{"formula": "Sr2Bi2Ti2OF2", "sg": "I4/mmm, no. 139", "case": "neutral Ti vacancy, at the Ti-rich extreme", "xc": "DFT-r2SCAN", "formation energy [eV]": 2.0}
{"formula": "Ge(SeO3)2", "sg": "P21/c", "case": "O and Se on each other's sites, charge: 0", "xc": "DFT-r2SCAN", "remark": "ends as another defect, in which an exchanged atom lies far from the site that it was given", "energy to exchange two nearby atoms [eV]": 4.53}
{"formula": "Sr2CaWO6", "sg": "P21/c", "case": "neutral O vacancy, site 4e at 0.36 0.03 0.27, O-rich", "xc": "DFT-r2SCAN", "unrelaxed formation energy [eV]": 6.73, "change of net moment [μB]": 0.0}
{"formula": "Sr2Ru0.467Rh0.533O4", "sg": "I4/mmm", "case": "random alloy", "xc": "DFT-r2SCAN", "mean nearest neighbour distances (Ru–O) [Å]": 1.96, "mean nearest neighbour distances (Rh–O) [Å]": 2.02}
{"formula": "HfTi7N8", "sg": "Fm-3m, no. 225", "case": "(110) surface, Ti4N4 termination above HfTi3N4", "xc": "DFT-r2SCAN", "work function [eV]": 3.0}
{"formula": "Hf3Si2", "sg": "P4/mbm", "case": "dilute C solute on Si's site", "xc": "DFT-r2SCAN", "remark": "with a chemical potential of -1.33 eV for the replaced atom", "heat of solution from its element [eV]": 1.08}
{"formula": "NiNb3S6", "sg": "P6322", "case": "(10-11) surface, ending in half a plane of Nb over S, S, Nb, S and Ni", "xc": "DFT-r2SCAN", "work function [eV]": 4.5}
{"formula": "NaNdS2", "sg": "R-3m, no. 166", "case": "(10-11) surface, half a plane of Na termination above S", "xc": "DFT-r2SCAN", "surface energy [J/m²]": 0.7}